DFT results

Q: What does HSE06 on r²SCAN+rVV10 geometries give for a (001)-stacked superlattice of perovskite-structured SrTiO3 and BaZrO3 (alternating layers 2 and 2 cation planes thick, mechanically free) (remark: not checked against measurements)?
A: The energy relative to 0.5 perovskite SrTiO3 + 0.5 perovskite BaZrO3 is 128.9 meV per formula unit.